First-principles data

With HLE17, we obtain for ScKTe2 (P-3m1) (remark: doubtful) an electron effective mass m* of 1.10 m_0.
With GGA-PBEsol, we obtain for In₆SbAs₅ (Cm) a formation enthalpy of -0.05 eV/atom.
Calculations on TiSi3C4 (Amm2) (+2.25% uniaxial strain along [010]) with GGA-PBEsol yield a calculated minimum direct energy gap of 1.521 eV.
Calculations on B₅N₄As (I4̄m2) with GGA-PBEsol yield a calculated band gap of 0.00 eV.
Calculations on Mg₂Fe (Cmcm) with r²SCAN (remark: without LO-TO splitting) yield a highest phonon wavenumber at q = 0 (without LO–TO splitting) of 326 cm-1.
Calculations on Hg₃SnSe₂Te₂ (Fmm2) with r²SCAN yield a min. optical phonon freq. at Γ (imag. as negative) of 26.65 cm-1.
With EAM (force field), we obtain for WMo2Al (P42/mmc) (remark: without LO-TO splitting) a highest phonon wavenumber at q = 0 (without LO–TO splitting) of 330 cm-1.
With r²SCAN, we obtain for PtIrSi₂ (Pmn2₁) an intrinsic resistivity at 300 K of 24.8 uOhm cm.
With MACE-MPA-0 (machine-learned potential), we obtain for Ga₄Co₃Ti (P4/mmm) (using the MnCo₃Ga₄ cell parameters) (remark: without LO-TO splitting) a highest phonon wavenumber at q = 0 (without LO–TO splitting) of 266 cm-1.
With PET-OMAD-S (machine-learned potential), we obtain for AlAgPd₂ (P4/mmm) a volume per atom of 14.7 Å^3/atom.
Calculations on BiAgFr₂Br₃Cl₃ (Fmm2) with PBE0-1/3 (remark: doubtful: it includes the strain energy of another functional's geometry) yield an energy of mixing ΔE_mix (reference states: Fr₂AgBiCl₆ and Fr₂AgBiBr₆, both in space group Fm3̄m) of 3.900 meV/atom.
Calculations on InAl₄CuO₈ (R3m) with HSE yield a min. optical phonon freq. at Γ (imag. as negative) of 99.14 cm-1.